Computed values

Sc4GeO8 (C2/m); GGA-PBEsol; mean atomic volume: 12 Å^3/atom
In2Te (P-3m1), (0001)-oriented surface, 22.1 Å thick; HSE; electron work function: 3.6 eV
Tl2RuCl2Br4 (C2/m), (001) surface, 17.5 Å film; r²SCAN; electron affinity: 5.8 eV
CaAuAs (P31m), neutral Ca monovacancy, supercell size: 27 atoms, reference: pure elements; PBEsol+D3(BJ) (remark: doubtful: it includes the strain energy of another functional's geometry); formation enthalpy: 4.6 eV
Zr2IClBr4 (Amm2); r2SCAN+D3(BJ); density: 4.288 g/cm3; mean nearest-neighbour (NN) spacing: 2.677 Å; lattice constant a: 6.264 Å; b-axis length: 11.68 Å; c: 7.032 Å; mean bond length at the I site for 2-fold coordination: 2.862 Å
HfMnIrRh (F-43m); GGA-PBEsol; DOS within ~0.2 eV of EF: 0.334 states/eV per atom; ⟨vF⟩: 3.877 10⁵ m/s; spin polarisation of the electronic states near the Fermi level: -41.94 %; Voigt–Reuss–Hill shear modulus: 68.12 GPa; isotropic Young's modulus in the Voigt–Reuss–Hill (VRH) scheme: 184.4 GPa; elastic constant C11: 253.4 GPa
Li2NbO3 (C2/m); SevenNet-0 (machine-learned potential); Voigt–Reuss–Hill shear modulus: 43.38 GPa; isotropic Young's modulus in the Voigt–Reuss–Hill (VRH) scheme: 111.0 GPa; Poisson's ratio νH in the Hill approximation: 0.280; vL (polycrystal): 5.761 km s⁻¹; polycrystalline shear wave velocity: 3.186 km s⁻¹; Debye temperature from elastic wave velocities: 490.1 K
TiSe2 (R-3m), atomically thin sheet, 3L; N12 (remark: doubtful); electron work function: 5.1 eV
cubic SrTiO3, As atom occupying an O lattice site, 1 in every 24 substituted; GGA-PBEsol (remark: doubtful: the cell's symmetry or starting geometry may have kept it from a lower structure); substitution energy E_sub: 9.2 eV
KLiCrO4 (I-4), (100) surface, 8.3 Å film; HSE; electron affinity: 3.4 eV
ordered MgS0.2Te0.8 (I-4m2), (100)-oriented surface, 6.7 Å thick; r²SCAN; mean nearest-neighbour (NN) spacing: 2.645 Å; film thickness measured between the outermost atomic centers: 4.972 Å; closest atom–atom distance: 2.422 Å
ordered NiSe1.5S0.5, neutral antisite Ni on the Se sublattice (site 3 of 3) in a sheet, 36 atoms/cell; WC; electron work function: 5.2 eV
Hf2Zr3C2N3 (Cm), neutral Zr vacancy (next to 3 C and 3 N), 30-atom cell; HSE; DOS within ~0.4 eV of EF: 0.178 states/eV per atom
TaCoTe5 (Cmcm), atomically thin sheet, 2L; MS-B86bl; electron work function: 4.8 eV
Ti2CuAl4 (R3m), (11-20)-oriented surface, 4.2 Å thick; r²SCAN (remark: doubtful: the cells may differ in a second way, such as a distortion that only some of them made, so their differences needn't come from the stated change); electron work function: 4.1 eV
Tl2PtCl6 (Fm-3m), (111)-oriented surface, 22.4 Å thick; GGA-PBEsol; ionization potential (IP): 6.7 eV
Ti2GeN (P63/mmc); GGA-PBEsol; formation energy from the elements: -1.4 eV per atom
Ag2SnBiTe4 (P2/m), neutral Sn monovacancy, supercell size: 32 atoms, reference: pure elements; PET-MAD-S 1.6 (machine-learned potential); formation enthalpy: 1.2 eV
K2NaInI4 (P2/m); HSE; computed widest band gap in the vicinity of the Fermi level: 3.507 eV; computed energy gap between occupied and unoccupied states: 3.507 eV
CoPd5 (Cmmm), (100)-oriented surface, 7.6 Å thick; GGA-PBEsol; electron work function: 5.1 eV
Rb5CuBi2 (R-3m); AM05; formation energy from the elements: -0.3 eV per atom
NaCl-type YP, S atom occupying a P lattice site, 1 in every 16 substituted; WC (remark: doubtful: it includes the strain energy of another functional's geometry); substitution energy E_sub: -1.6 eV
Sc2RuIn (P4/mmm), (110)-oriented surface, 9.2 Å thick; GGA-PBEsol; electron work function: 4.0 eV
cubic Laves phase NbCr2, vanadium atom occupying a Cr lattice site, 1 in every 16 substituted; r²SCAN; substitution energy E_sub: -0.6 eV